When BaSr3Li4Sb4 (#12) is calculated with DFT-PBEsol, the hole mass (harmonic mean over directions) is 0.179 m_e, the shear modulus (Hill average) is 27.74 GPa, the Young's modulus (Hill average) is 65.77 GPa, the Poisson's ratio (Hill average) is 0.185 and the longitudinal speed of sound in a polycrystal is 3.985 km/s. We ran PET-MAD-S 1.6 (machine-learned potential) on CaSnSe2 (P4/mmm) and found that its elastic constant C44 is 20.12 GPa, its Poisson's ratio (Hill average) is 0.264, its longitudinal speed of sound in a polycrystal is 4.321 km/s, its transverse speed of sound in a polycrystal is 2.448 km/s and its elastic Debye temperature is 270.7 K. We ran DFT (LDA) on Fe6ZnSi (P4/mmm) (remark: doubtful: it relaxed to a cell whose proportions differ from the given one's by over 8%) and found that its net moment is 0.81 μB/atom. When Fe2Zn3 (#164) is calculated with PET-OMat-S (machine-learned potential), the lowest optical phonon at the zone centre (negative if imaginary) is 50.22 cm⁻¹. We ran DFT-PBEsol on CsRbSc2O4 (P-6m2) and found that its energy of formation is -2.71 eV/atom. We ran DFT (LDA) on CaBi (#194) (-0.8% biaxial strain parallel to (0001)) and found that its density of states within about 0.2 eV of the Fermi level is 0.333 states/eV per atom, its mean Fermi velocity is 7.884 10⁵ m/s and its mean in-plane stress, positive in tension is -0.736 GPa. When Be2PbSiP4 (I-4) is calculated with SG4, the volume is 18.2 Å³/atom. We ran DFT-PBEsol on Ti4WRu3 (#123) and found that its elastic constant C33 is 385.4 GPa, its elastic constant C44 is 91.94 GPa, its Poisson's ratio (Hill average) is 0.304, its longitudinal speed of sound in a polycrystal is 6.103 km/s, its transverse speed of sound in a polycrystal is 3.237 km/s and its elastic Debye temperature is 441.8 K.